DFT results

* As<sub>2</sub>O<sub>9</sub>Pb<sub>2</sub>V (P2<sub>1</sub>/c): r²SCAN+U mean combined spin moment of each V atom and the polarization it induces 1 μB
* FeKMn<sub>3</sub>O<sub>8</sub> (Cm): r²SCAN mean combined spin moment of each Fe atom and the polarization it induces 4.73 μB